Relaxed structures from a DFT study of the reaction O-SnBr3* + H2O → O-SnBr2(OH)* + HBr (co-reactant's ligand exchange; following O-H* + SnBr4 → O-SnBr3* + HBr; the grafted Sn is bonded to three O of the surface) on amorphous InGaZnO4 with 6.9 OH per nm²

They can include metastable forms and reference structures, such as a clean host or a free molecule. Learned potentials proposed many of the starting structures, and made any amorphous part.

A slab (Br3Ga12H13In12O55SnZn12), relaxed in r2SCAN+rVV10 with the first 49 atoms held:
108
Lattice="10.829 0 0 0.3179 10.7511 0 0 0 27.5" pbc="T T F"
H 6.159 1.301 6.038
H 9.985 6.903 6
O 6.706 1.677 6.732
H 1.831 8.44 6.737
O 10.09 6.826 6.95
O 8.868 9.608 7.05
H 6.772 5.285 7.134
O 2.513 8.651 7.381
H 3.297 10.146 7.561
Zn 3.717 7.121 7.902
Zn 6.086 3.032 8.03
O 6.423 4.947 7.963
O 2.601 5.678 8.016
In 7.698 0.346 8.124
Zn 0.766 6.134 8.088
Ga 9.493 8.29 8.071
O 3.888 10.652 8.162
O 5.386 7.717 8.442
O 4.489 2.702 9.114
O 0.259 7.92 9.051
O 1.716 3.176 9.243
Zn 1.709 9.127 9.236
Ga 4.83 9.322 9.173
O 7.258 2.042 9.269
In 2.622 1.39 9.402
H 9.552 5.044 9.396
O 10.501 5.272 9.447
O 6.345 10.305 9.376
O 8.415 7.617 9.45
In 3.377 4.463 9.578
In 6.727 6.307 9.645
O 9.246 10.389 9.787
O 0.994 0.127 9.881
O 3.435 8.629 10.243
In 5.629 1.426 10.6
O 8.09 4.944 10.619
O 4.987 5.459 10.582
Ga 10.218 0.599 10.681
O 9.913 2.411 10.734
Zn 8.079 2.971 10.749
In 10.23 7.105 10.838
In 7.68 9.351 10.783
In 0.573 3.853 10.89
O 3.678 0.929 11.12
O 2.184 5.177 11.183
Zn 4.381 7.154 11.381
O 6.287 7.765 11.385
O 6.467 2.804 11.964
Zn 2.419 8.977 11.968
O 0.555 8.503 11.905
O 6.574 0.069 11.974
O 1.525 2.301 12.076
O 10.389 5.541 12.208
Zn 5.671 4.568 12.289
Ga 8.67 4.983 12.431
O 9.962 0.326 12.53
O 8.753 8.315 12.491
Ga 2.889 1.192 12.869
O 3.323 7.336 12.914
Ga 7.087 7.539 13.062
Ga 10.279 9.327 13.133
O 8.901 3.296 13.174
In 2.342 5.454 13.249
O 7.168 5.715 13.201
O 3.046 10.114 13.327
In 10.755 2.164 13.428
In 6.529 1.262 13.598
O 4.269 4.617 13.66
O 4.444 1.673 13.88
O 6.029 8.426 14.243
Zn 4.112 8.643 14.183
O 0.99 4.043 14.352
O 1.623 1.36 14.481
O 1.181 6.642 14.696
Ga 4.73 3.258 14.78
O 10.752 9.602 14.903
O 7.446 0.024 15.031
O 6.599 2.953 15.008
Ga 8.383 3.398 14.972
H 1.701 7.316 15.192
Zn 1.86 10.323 15.23
O 9.085 5.078 15.337
O 9.728 2.184 15.44
Ga 10.962 5.295 15.459
Ga 6.949 9.24 15.636
Zn 9.216 0.372 15.74
O 2.825 8.659 15.677
O 8.312 8.019 15.922
In 1.496 2.628 16.116
O 3.606 3.194 16.271
Zn 10.223 8.524 16.475
H 3.25 8.677 16.544
Ga 8.432 6.32 16.568
O 5.68 9.398 16.913
O 1.402 0.738 17.016
H 3.787 3.764 17.033
O 0.757 4.393 17.003
O 10.298 6.644 17.036
H 5.605 10.283 17.28
O 7.135 5.484 17.447
O 9.954 10.216 17.426
H 0.662 0.508 17.595
H 6.639 6.046 18.049
H 9.328 10.218 18.154
Sn 0.736 5.745 18.487
Br 1.624 8.09 18.791
Br 2.85 4.634 19.392
Br 9.805 5.215 20.125

A slab (Br3Ga12H13In12O55SnZn12), relaxed in r2SCAN+rVV10 with the first 49 atoms held:
108
Lattice="10.829 0 0 0.3179 10.7511 0 0 0 27.5" pbc="T T F"
H 6.159 1.301 6.038
H 9.985 6.903 6
O 6.706 1.677 6.732
H 1.832 8.44 6.737
O 10.09 6.826 6.95
O 8.868 9.609 7.05
H 6.772 5.285 7.134
O 2.513 8.651 7.381
H 3.297 10.146 7.561
Zn 3.717 7.121 7.902
Zn 6.086 3.032 8.03
O 6.423 4.947 7.963
O 2.601 5.678 8.016
In 7.698 0.346 8.124
Zn 0.766 6.134 8.088
Ga 9.493 8.29 8.071
O 3.888 10.652 8.162
O 5.386 7.717 8.442
O 4.489 2.702 9.114
O 0.259 7.92 9.051
O 1.716 3.176 9.243
Zn 1.709 9.127 9.236
Ga 4.83 9.322 9.173
O 7.258 2.042 9.269
In 2.622 1.39 9.402
H 9.552 5.044 9.396
O 10.501 5.272 9.447
O 8.415 7.617 9.45
O 6.345 10.305 9.376
In 3.377 4.463 9.578
In 6.727 6.307 9.645
O 9.246 10.39 9.787
O 0.994 0.127 9.881
O 3.435 8.629 10.243
In 5.629 1.426 10.6
O 8.09 4.944 10.619
O 4.987 5.459 10.582
Ga 10.218 0.599 10.681
O 9.913 2.411 10.734
Zn 8.079 2.971 10.749
In 10.23 7.105 10.838
In 7.68 9.351 10.783
In 0.573 3.853 10.89
O 3.678 0.929 11.12
O 2.184 5.177 11.183
Zn 4.381 7.155 11.381
O 6.287 7.765 11.385
O 6.467 2.804 11.964
Zn 2.419 8.978 11.968
O 0.558 8.591 11.733
O 6.548 0.079 11.965
O 10.377 5.544 12.174
O 1.497 2.345 12.327
Zn 5.716 4.581 12.256
Ga 8.684 4.962 12.439
O 8.773 8.338 12.407
O 9.995 0.433 12.56
Ga 2.878 1.199 12.772
O 3.234 7.356 12.896
Ga 10.284 9.399 12.982
O 7.192 5.686 13.231
Ga 7.161 7.54 13.159
In 2.359 5.436 13.265
O 2.906 10.2 13.327
O 8.937 3.406 13.47
O 4.267 4.598 13.535
In 6.362 1.188 13.623
In 10.776 2.284 13.754
O 4.269 1.643 13.925
O 5.909 8.577 14.044
Zn 4.031 8.623 14.176
O 0.84 4.309 14.254
O 11.014 9.239 14.612
Ga 4.56 3.275 14.733
O 6.366 2.879 14.951
Zn 1.81 10.197 15.035
O 1.211 1.325 15.084
Ga 8.071 3.432 15.098
O 7.587 10.746 15.071
O 8.074 7.673 15.214
O 2.31 6.069 15.508
Ga 6.893 9.107 15.527
Ga 0.634 5.281 15.805
H 2.469 7.002 15.771
O 2.955 8.781 15.789
O 9.272 2.202 15.917
Zn 10.043 8.402 15.924
O 3.511 3.627 16.216
H 3.222 4.563 16.154
O 10.302 6.558 16.39
O 8.39 4.594 16.476
H 3.517 9.095 16.512
Zn 8.346 0.586 16.558
Ga 8.439 6.428 16.62
In 1.938 2.233 16.771
O 0.593 3.881 17.035
O 5.851 9.109 17.009
O 3.279 0.767 17.247
O 9.304 9.642 17.183
H 5.573 10.005 17.244
Sn 9.583 3.287 17.704
H 6.982 7.725 17.933
H 8.87 9.213 17.934
O 7.78 7.198 18.093
H 3.212 0.563 18.186
Br 7.362 1.912 18.407
Br 0.195 1.282 18.711
Br 9.518 4.775 19.678

A slab (Br3Ga12H13In12O55SnZn12), relaxed in r2SCAN+rVV10 with the first 49 atoms held:
108
Lattice="10.829 0 0 0.3179 10.7511 0 0 0 27.5" pbc="T T F"
H 6.159 1.301 6.038
H 9.985 6.903 6
O 6.706 1.677 6.732
H 1.832 8.44 6.737
O 10.09 6.826 6.95
O 8.868 9.609 7.05
H 6.772 5.285 7.134
O 2.513 8.651 7.381
H 3.297 10.146 7.561
Zn 3.717 7.121 7.902
Zn 6.086 3.032 8.03
O 6.423 4.947 7.963
O 2.601 5.678 8.016
In 7.698 0.346 8.124
Zn 0.766 6.134 8.088
Ga 9.493 8.29 8.071
O 3.888 10.652 8.162
O 5.386 7.717 8.442
O 4.489 2.702 9.114
O 0.259 7.92 9.051
O 1.716 3.176 9.243
Zn 1.709 9.127 9.236
Ga 4.83 9.322 9.173
O 7.258 2.042 9.269
In 2.622 1.39 9.402
H 9.552 5.044 9.396
O 10.501 5.272 9.447
O 8.415 7.617 9.45
O 6.345 10.305 9.376
In 3.377 4.463 9.578
In 6.727 6.307 9.645
O 9.246 10.39 9.787
O 0.994 0.127 9.881
O 3.435 8.629 10.243
In 5.629 1.426 10.6
O 8.09 4.944 10.619
O 4.987 5.459 10.582
Ga 10.218 0.599 10.681
O 9.913 2.411 10.734
Zn 8.079 2.971 10.749
In 10.23 7.105 10.838
In 7.68 9.351 10.783
In 0.573 3.853 10.89
O 3.678 0.929 11.12
O 2.184 5.177 11.183
Zn 4.381 7.155 11.381
O 6.287 7.765 11.385
O 6.467 2.804 11.964
Zn 2.419 8.978 11.968
O 6.583 0.086 11.941
O 0.568 8.484 11.9
O 1.53 2.362 12.142
Zn 5.618 4.485 12.21
O 10.356 5.545 12.199
O 8.772 8.332 12.404
O 9.992 0.336 12.52
Ga 8.654 4.967 12.469
Ga 2.887 1.233 12.896
O 3.29 7.342 12.905
Ga 7.13 7.656 13.125
Ga 10.261 9.341 13.073
O 8.921 3.347 13.319
In 2.439 5.404 13.255
O 2.935 10.155 13.319
In 10.731 2.171 13.426
O 7.221 5.77 13.398
O 4.261 4.455 13.521
In 6.414 1.154 13.63
O 4.389 1.683 13.94
Zn 4.07 8.723 14.115
O 5.945 8.674 14.095
O 1.028 4.257 14.403
O 1.544 1.327 14.527
Ga 4.755 3.321 14.886
O 10.713 9.386 14.858
O 7.882 10.664 14.877
O 6.577 2.746 15.028
Ga 8.367 3.123 15.116
O 7.981 7.61 15.173
Zn 1.777 10.209 15.164
O 9.785 1.979 15.417
O 2.545 6.216 15.439
Ga 7.245 5.927 15.527
H 4.832 5.83 15.646
Ga 6.998 9.229 15.587
H 2.636 7.176 15.671
Zn 9.296 0.185 15.845
O 5.562 5.21 15.798
O 3.033 8.814 15.786
O 8.607 4.748 15.92
Ga 0.965 5.39 15.856
Zn 9.784 8.04 16
In 1.283 2.436 16.204
O 3.442 3.144 16.259
H 3.682 9.045 16.472
O 10.564 6.483 16.667
O 5.705 9.265 16.849
O 0.879 0.488 16.946
H 3.622 3.763 16.977
O 8.955 9.517 17.033
O 0.608 4.1 17.179
H 6.035 9.459 17.73
H 1.044 0.199 17.848
Sn 9.632 4.987 17.806
H 9.006 9.498 17.993
Br 7.481 6.509 18.19
Br 8.585 2.737 18.445
Br 10.626 5.673 20.004

A slab (Br3Ga12H15In12O56SnZn12), relaxed in r2SCAN+rVV10 with the first 49 atoms held:
111
Lattice="10.829 0 0 0.3179 10.7511 0 0 0 27.5" pbc="T T F"
H 6.159 1.301 6.038
H 9.985 6.903 6
O 6.706 1.677 6.732
H 1.832 8.44 6.737
O 10.09 6.826 6.95
O 8.868 9.609 7.05
H 6.772 5.285 7.134
O 2.513 8.651 7.381
H 3.297 10.146 7.561
Zn 3.717 7.121 7.902
Zn 6.086 3.032 8.03
O 6.423 4.947 7.963
O 2.601 5.678 8.016
In 7.698 0.346 8.124
Zn 0.766 6.134 8.088
Ga 9.493 8.29 8.071
O 3.888 10.652 8.162
O 5.386 7.717 8.442
O 4.489 2.702 9.114
O 0.259 7.92 9.051
O 1.716 3.176 9.243
Zn 1.709 9.127 9.236
Ga 4.83 9.322 9.173
O 7.258 2.042 9.269
In 2.622 1.39 9.402
H 9.552 5.044 9.396
O 10.501 5.272 9.447
O 8.415 7.617 9.45
O 6.345 10.305 9.376
In 3.377 4.463 9.578
In 6.727 6.307 9.645
O 9.246 10.39 9.787
O 0.994 0.127 9.881
O 3.435 8.629 10.243
In 5.629 1.426 10.6
O 8.09 4.944 10.619
O 4.987 5.459 10.582
Ga 10.218 0.599 10.681
O 9.913 2.411 10.734
Zn 8.079 2.971 10.749
In 10.23 7.105 10.838
In 7.68 9.351 10.783
In 0.573 3.853 10.89
O 3.678 0.929 11.12
O 2.184 5.177 11.183
Zn 4.381 7.155 11.381
O 6.287 7.765 11.385
O 6.467 2.804 11.964
Zn 2.419 8.978 11.968
O 6.547 0.072 11.945
O 0.557 8.507 11.883
Zn 5.637 4.5 12.227
O 10.347 5.557 12.182
O 1.531 2.321 12.266
O 8.751 8.346 12.394
O 10.031 0.386 12.545
Ga 8.662 4.949 12.457
Ga 2.917 1.213 12.817
O 3.279 7.372 12.903
Ga 10.232 9.382 13.032
Ga 7.101 7.68 13.134
In 2.414 5.426 13.249
O 7.171 5.734 13.334
O 2.798 10.219 13.348
O 8.948 3.367 13.362
O 4.236 4.451 13.504
In 6.37 1.117 13.645
In 10.821 2.237 13.663
O 4.322 1.635 13.951
O 5.873 8.672 14.096
O 0.918 4.276 14.234
Zn 4.003 8.749 14.164
Ga 4.67 3.279 14.849
O 10.6 9.348 14.831
O 7.74 10.631 14.938
O 6.493 2.773 14.961
O 1.31 1.325 15.077
Ga 8.262 3.146 15.096
O 7.905 7.547 15.06
Zn 1.643 10.172 15.097
Ga 7.172 5.883 15.382
O 2.445 6.137 15.409
O 9.54 1.922 15.506
H 4.792 5.965 15.463
H 2.479 7.093 15.652
Ga 6.911 9.152 15.665
Ga 0.887 5.218 15.788
O 5.491 5.395 15.812
O 2.859 8.79 15.757
Zn 9.111 0.041 15.921
Zn 9.711 7.959 15.879
O 8.44 4.719 16.012
O 3.734 3.346 16.423
H 3.485 9.009 16.467
O 10.515 6.428 16.554
In 0.483 2.012 16.848
O 5.496 9.149 16.806
H 4.066 4.132 16.876
O 8.552 9.231 16.964
O 0.395 4.041 17.13
O 10.69 0.065 17.25
H 3.007 2.467 17.365
H 5.731 9.356 17.714
Sn 9.573 5.092 17.83
H 8.451 8.967 17.885
O 2.364 1.945 17.993
H 10.859 10.523 18.153
Br 7.457 6.483 18.38
Br 8.802 2.752 18.695
H 2.322 2.463 18.806
Br 10.804 5.841 19.906

A slab (Br3Ga12H15In12O56SnZn12), relaxed in r2SCAN+rVV10 with the first 49 atoms held:
111
Lattice="10.829 0 0 0.3179 10.7511 0 0 0 27.5" pbc="T T F"
H 6.159 1.301 6.038
H 9.985 6.903 6
O 6.706 1.677 6.732
H 1.832 8.44 6.737
O 10.09 6.826 6.95
O 8.868 9.609 7.05
H 6.772 5.285 7.134
O 2.513 8.651 7.381
H 3.297 10.146 7.561
Zn 3.717 7.121 7.902
Zn 6.086 3.032 8.03
O 6.423 4.947 7.963
O 2.601 5.678 8.016
In 7.698 0.346 8.124
Zn 0.766 6.134 8.088
Ga 9.493 8.29 8.071
O 3.888 10.652 8.162
O 5.386 7.717 8.442
O 4.489 2.702 9.114
O 0.259 7.92 9.051
O 1.716 3.176 9.243
Zn 1.709 9.127 9.236
Ga 4.83 9.322 9.173
O 7.258 2.042 9.269
In 2.622 1.39 9.402
H 9.552 5.044 9.396
O 10.501 5.272 9.447
O 8.415 7.617 9.45
O 6.345 10.305 9.376
In 3.377 4.463 9.578
In 6.727 6.307 9.645
O 9.246 10.39 9.787
O 0.994 0.127 9.881
O 3.435 8.629 10.243
In 5.629 1.426 10.6
O 8.09 4.944 10.619
O 4.987 5.459 10.582
Ga 10.218 0.599 10.681
O 9.913 2.411 10.734
Zn 8.079 2.971 10.749
In 10.23 7.105 10.838
In 7.68 9.351 10.783
In 0.573 3.853 10.89
O 3.678 0.929 11.12
O 2.184 5.177 11.183
Zn 4.381 7.155 11.381
O 6.287 7.765 11.385
O 6.467 2.804 11.964
Zn 2.419 8.978 11.968
O 6.583 0.087 11.938
O 0.562 8.497 11.885
O 1.531 2.33 12.179
Zn 5.606 4.473 12.215
O 10.331 5.557 12.186
O 8.758 8.342 12.408
O 10.032 0.374 12.538
Ga 8.646 4.95 12.463
Ga 2.891 1.225 12.88
O 3.308 7.367 12.912
Ga 10.244 9.372 13.04
Ga 7.113 7.684 13.132
In 2.465 5.425 13.235
O 2.878 10.173 13.333
O 8.918 3.359 13.358
O 7.186 5.763 13.375
In 6.419 1.13 13.641
In 10.794 2.247 13.552
O 4.268 4.444 13.551
O 4.38 1.642 13.936
O 5.945 8.723 14.102
Zn 4.071 8.753 14.134
O 0.957 4.305 14.208
O 1.552 1.35 14.703
O 10.674 9.331 14.824
Ga 4.694 3.26 14.897
O 7.884 10.659 14.897
O 6.534 2.74 15.031
Ga 8.332 3.088 15.135
Zn 1.713 10.167 15.104
O 7.92 7.551 15.166
Ga 7.188 5.859 15.401
O 2.511 6.157 15.415
O 9.735 1.957 15.464
Ga 7.015 9.22 15.638
Ga 0.902 5.313 15.722
H 4.8 5.841 15.668
H 2.581 7.115 15.65
O 2.988 8.796 15.772
Zn 9.322 0.127 15.886
O 5.532 5.24 15.873
Zn 9.745 7.979 15.915
O 8.496 4.707 15.989
O 3.414 3.106 16.301
In 1.265 2.213 16.521
H 3.627 9.019 16.468
O 10.553 6.445 16.589
O 0.523 0.221 16.93
O 5.667 9.23 16.85
H 3.625 3.76 16.979
O 0.504 4.047 17.01
O 8.814 9.405 16.977
H 5.959 9.409 17.747
Sn 9.643 4.996 17.778
H 1.03 10.507 17.752
H 8.781 9.264 17.928
Br 7.669 6.522 18.442
Br 8.738 2.704 18.596
O 1.414 2.236 18.839
H 0.503 1.995 19.086
H 1.442 3.179 19.088
Br 0.201 5.452 19.883

A slab (Br3Ga12H15In12O56SnZn12), relaxed in r2SCAN+rVV10 with the first 49 atoms held:
111
Lattice="10.829 0 0 0.3179 10.7511 0 0 0 27.5" pbc="T T F"
H 6.159 1.301 6.038
H 9.985 6.903 6
O 6.706 1.677 6.732
H 1.832 8.44 6.737
O 10.09 6.826 6.95
O 8.868 9.609 7.05
H 6.772 5.285 7.134
O 2.513 8.651 7.381
H 3.297 10.146 7.561
Zn 3.717 7.121 7.902
Zn 6.086 3.032 8.03
O 6.423 4.947 7.963
O 2.601 5.678 8.016
In 7.698 0.346 8.124
Zn 0.766 6.134 8.088
Ga 9.493 8.29 8.071
O 3.888 10.652 8.162
O 5.386 7.717 8.442
O 4.489 2.702 9.114
O 0.259 7.92 9.051
O 1.716 3.176 9.243
Zn 1.709 9.127 9.236
Ga 4.83 9.322 9.173
O 7.258 2.042 9.269
In 2.622 1.39 9.402
H 9.552 5.044 9.396
O 10.501 5.272 9.447
O 8.415 7.617 9.45
O 6.345 10.305 9.376
In 3.377 4.463 9.578
In 6.727 6.307 9.645
O 9.246 10.39 9.787
O 0.994 0.127 9.881
O 3.435 8.629 10.243
In 5.629 1.426 10.6
O 8.09 4.944 10.619
O 4.987 5.459 10.582
Ga 10.218 0.599 10.681
O 9.913 2.411 10.734
Zn 8.079 2.971 10.749
In 10.23 7.105 10.838
In 7.68 9.351 10.783
In 0.573 3.853 10.89
O 3.678 0.929 11.12
O 2.184 5.177 11.183
Zn 4.381 7.155 11.381
O 6.287 7.765 11.385
O 6.467 2.804 11.964
Zn 2.419 8.978 11.968
O 6.581 0.085 11.939
O 0.563 8.495 11.887
O 1.53 2.334 12.183
Zn 5.604 4.472 12.21
O 10.334 5.557 12.187
O 8.76 8.344 12.409
O 10.034 0.37 12.539
Ga 8.649 4.95 12.462
Ga 2.89 1.224 12.88
O 3.304 7.364 12.91
Ga 10.25 9.37 13.047
Ga 7.115 7.687 13.127
In 2.456 5.425 13.24
O 2.882 10.171 13.334
O 8.919 3.36 13.354
O 7.188 5.768 13.37
O 4.267 4.455 13.546
In 6.416 1.131 13.64
In 10.794 2.245 13.556
O 4.38 1.651 13.927
Zn 4.068 8.746 14.132
O 5.944 8.712 14.106
O 0.959 4.299 14.227
O 1.552 1.344 14.702
O 10.676 9.33 14.835
Ga 4.702 3.273 14.887
O 7.871 10.656 14.9
O 6.535 2.745 15.024
Ga 8.332 3.089 15.133
Zn 1.718 10.165 15.113
O 7.932 7.555 15.171
Ga 7.188 5.865 15.385
O 2.501 6.16 15.42
O 9.727 1.95 15.453
Ga 7.014 9.212 15.637
Ga 0.905 5.3 15.748
H 4.803 5.842 15.694
H 2.574 7.116 15.657
O 2.994 8.794 15.776
Zn 9.312 0.131 15.877
O 5.541 5.24 15.873
Zn 9.755 7.968 15.936
O 8.504 4.722 15.962
O 3.428 3.099 16.282
In 1.312 2.217 16.522
H 3.639 9.014 16.469
O 10.557 6.431 16.623
O 5.675 9.209 16.862
O 0.574 0.247 16.955
H 3.688 3.634 17.042
O 0.488 4.02 17.024
O 8.838 9.412 16.982
Sn 9.614 4.967 17.774
H 5.989 9.271 17.767
H 1.001 10.545 17.796
H 8.803 9.294 17.936
Br 8.599 2.723 18.521
Br 7.685 6.545 18.459
O 1.857 2.479 18.759
H 1.386 3.298 19.02
H 1.653 1.83 19.44
Br 0.171 5.33 19.912

A slab (Br3Ga12H15In12O56SnZn12), relaxed in r2SCAN+rVV10 with the first 49 atoms held:
111
Lattice="10.829 0 0 0.3179 10.7511 0 0 0 27.5" pbc="T T F"
H 6.159 1.301 6.038
H 9.985 6.903 6
O 6.706 1.677 6.732
H 1.832 8.44 6.737
O 10.09 6.826 6.95
O 8.868 9.609 7.05
H 6.772 5.285 7.134
O 2.513 8.651 7.381
H 3.297 10.146 7.561
Zn 3.717 7.121 7.902
Zn 6.086 3.032 8.03
O 6.423 4.947 7.963
O 2.601 5.678 8.016
In 7.698 0.346 8.124
Zn 0.766 6.134 8.088
Ga 9.493 8.29 8.071
O 3.888 10.652 8.162
O 5.386 7.717 8.442
O 4.489 2.702 9.114
O 0.259 7.92 9.051
O 1.716 3.176 9.243
Zn 1.709 9.127 9.236
Ga 4.83 9.322 9.173
O 7.258 2.042 9.269
In 2.622 1.39 9.402
H 9.552 5.044 9.396
O 10.501 5.272 9.447
O 8.415 7.617 9.45
O 6.345 10.305 9.376
In 3.377 4.463 9.578
In 6.727 6.307 9.645
O 9.246 10.39 9.787
O 0.994 0.127 9.881
O 3.435 8.629 10.243
In 5.629 1.426 10.6
O 8.09 4.944 10.619
O 4.987 5.459 10.582
Ga 10.218 0.599 10.681
O 9.913 2.411 10.734
Zn 8.079 2.971 10.749
In 10.23 7.105 10.838
In 7.68 9.351 10.783
In 0.573 3.853 10.89
O 3.678 0.929 11.12
O 2.184 5.177 11.183
Zn 4.381 7.155 11.381
O 6.287 7.765 11.385
O 6.467 2.804 11.964
Zn 2.419 8.978 11.968
O 6.58 0.084 11.94
O 0.563 8.495 11.888
O 1.53 2.334 12.182
Zn 5.601 4.471 12.208
O 10.335 5.557 12.186
O 8.76 8.344 12.41
O 10.034 0.37 12.54
Ga 8.65 4.95 12.462
Ga 2.891 1.224 12.88
O 3.304 7.364 12.91
Ga 10.251 9.369 13.049
Ga 7.115 7.687 13.125
In 2.456 5.425 13.24
O 2.882 10.171 13.334
O 8.919 3.36 13.355
O 7.192 5.771 13.371
O 4.268 4.456 13.547
In 6.419 1.133 13.64
In 10.795 2.245 13.557
O 4.383 1.652 13.925
Zn 4.067 8.746 14.132
O 5.942 8.705 14.108
O 0.96 4.301 14.227
O 1.555 1.346 14.701
O 10.678 9.331 14.837
Ga 4.704 3.272 14.886
O 7.869 10.654 14.903
O 6.537 2.745 15.024
Ga 8.334 3.09 15.135
Zn 1.718 10.168 15.114
O 7.936 7.558 15.178
Ga 7.192 5.868 15.384
O 2.502 6.16 15.421
O 9.726 1.947 15.451
Ga 7.01 9.209 15.636
Ga 0.906 5.3 15.749
H 4.807 5.845 15.694
H 2.574 7.116 15.659
O 2.994 8.795 15.776
Zn 9.311 0.132 15.878
O 5.546 5.244 15.874
Zn 9.758 7.97 15.946
O 8.508 4.725 15.961
O 3.434 3.099 16.281
In 1.321 2.218 16.524
H 3.635 9.014 16.472
O 10.561 6.431 16.629
O 5.681 9.209 16.87
O 0.587 0.25 16.958
H 3.696 3.628 17.044
O 0.487 4.017 17.021
O 8.851 9.418 16.99
Sn 9.615 4.963 17.774
H 6.005 9.261 17.773
H 1.022 10.549 17.799
H 8.828 9.311 17.946
Br 8.59 2.72 18.51
Br 7.693 6.545 18.466
O 1.88 2.498 18.754
H 1.389 3.3 19.034
H 1.749 1.845 19.448
Br 0.174 5.311 19.916

A slab (Br2Ga12H14In12O56SnZn12), relaxed in r2SCAN+rVV10 with the first 49 atoms held:
109
Lattice="10.829 0 0 0.3179 10.7511 0 0 0 27.5" pbc="T T F"
H 6.159 1.301 6.038
H 9.985 6.903 6
O 6.706 1.677 6.732
H 1.832 8.44 6.737
O 10.09 6.826 6.95
O 8.868 9.609 7.05
H 6.772 5.285 7.134
O 2.513 8.651 7.381
H 3.297 10.146 7.561
Zn 3.717 7.121 7.902
Zn 6.086 3.032 8.03
O 6.423 4.947 7.963
O 2.601 5.678 8.016
In 7.698 0.346 8.124
Zn 0.766 6.134 8.088
Ga 9.493 8.29 8.071
O 3.888 10.652 8.162
O 5.386 7.717 8.442
O 4.489 2.702 9.114
O 0.259 7.92 9.051
O 1.716 3.176 9.243
Zn 1.709 9.127 9.236
Ga 4.83 9.322 9.173
O 7.258 2.042 9.269
In 2.622 1.39 9.402
H 9.552 5.044 9.396
O 10.501 5.272 9.447
O 8.415 7.617 9.45
O 6.345 10.305 9.376
In 3.377 4.463 9.578
In 6.727 6.307 9.645
O 9.246 10.39 9.787
O 0.994 0.127 9.881
O 3.435 8.629 10.243
In 5.629 1.426 10.6
O 8.09 4.944 10.619
O 4.987 5.459 10.582
Ga 10.218 0.599 10.681
O 9.913 2.411 10.734
Zn 8.079 2.971 10.749
In 10.23 7.105 10.838
In 7.68 9.351 10.783
In 0.573 3.853 10.89
O 3.678 0.929 11.12
O 2.184 5.177 11.183
Zn 4.381 7.155 11.381
O 6.287 7.765 11.385
O 6.467 2.804 11.964
Zn 2.419 8.978 11.968
O 6.617 0.104 11.943
O 0.57 8.489 11.895
O 1.515 2.357 12.145
O 10.372 5.542 12.2
Zn 5.715 4.559 12.277
O 8.776 8.334 12.402
O 9.975 0.347 12.519
Ga 8.658 4.989 12.456
Ga 2.843 1.197 12.861
O 3.3 7.347 12.906
Ga 7.136 7.624 13.131
Ga 10.261 9.347 13.062
O 8.894 3.358 13.311
In 2.458 5.403 13.262
O 7.183 5.759 13.275
O 2.906 10.146 13.334
In 10.701 2.184 13.436
In 6.451 1.185 13.616
O 4.359 4.569 13.671
O 4.368 1.617 13.887
O 5.957 8.72 14.037
Zn 4.076 8.712 14.129
O 1.011 4.221 14.404
O 1.518 1.351 14.54
Ga 4.646 3.179 14.833
O 10.701 9.462 14.843
O 6.505 2.817 15.023
O 7.774 10.746 15.031
Ga 8.307 3.204 15.098
H 5.181 5.801 15.064
O 8.057 7.689 15.159
Zn 1.75 10.239 15.165
O 2.422 6.251 15.346
O 9.719 2.029 15.432
H 2.581 7.187 15.615
Ga 6.946 9.221 15.566
Ga 0.882 5.406 15.814
O 3.011 8.841 15.782
Zn 9.248 0.243 15.897
O 8.628 4.787 15.923
O 5.575 5.914 15.945
Ga 7.357 6.134 15.92
Zn 9.847 8.132 16.015
In 1.216 2.478 16.207
O 3.417 3.161 16.255
H 3.585 9.07 16.526
O 10.553 6.533 16.661
H 3.568 3.913 16.842
H 5.516 8.012 16.878
O 0.883 0.533 16.967
O 5.871 8.908 16.988
O 9.117 9.572 17.137
O 0.584 4.157 17.201
Sn 9.607 5.068 17.812
O 7.852 6.275 17.771
H 1.024 0.267 17.88
H 9.278 9.643 18.08
H 7.728 7.048 18.332
Br 8.546 2.885 18.561
Br 10.344 6.028 19.999
